First-principles data

AuS₃ScSr (P2₁/m, No. 11) was studied in r2SCAN meta-GGA, where its elastic constant (C11) equals 88.8 GPa, its elastic constant (C12) equals 40.2 GPa, its elastic constant (C13) equals 37.2 GPa, its elastic constant (C22) equals 132 GPa, its elastic constant (C23) equals 31.4 GPa and its elastic constant (C33) equals 76.1 GPa. Within r2SCAN meta-GGA, Nb5Mo4Mn (P4/mmm) is found to have a volume of 16.5 Å³/atom.